Formula & Space group & Theory & Result \\
\hline
Ga2Pt2Y & No. 129 & DFT-r2SCAN & Ga 4p orbital occupancy per atom 2.3; normalized first moment of the occupied Ga 4p projected density of states about E_F -3.61 eV \\
ErCuTe2O6Cl & No. 14 & r2SCAN shifted to the HSE06 gap & n (λ = 589 nm, E at 3° to c) 1.87; n_b(589 nm) 1.97; refractive index at 589 nm for light polarized almost perpendicular to the bc plane 2.05 \\